Calculated properties

crystal  symmetry  case  theory  WF [eV]
PtCaGe(001)  P21/c, no. 14  3.5 Å film  mBEEF  3.7
Mg3PdIn  C2/m  (110) surface, 8.3 Å film  DFT-LDA  3.5
ScPd2Cu  I4/mmm  (100) surface, 10.1 Å film  r²SCAN+SOC  3.9
ZnRh5(101)  P4/mmm, no. 123  13.1 Å film  HSE12s  4.6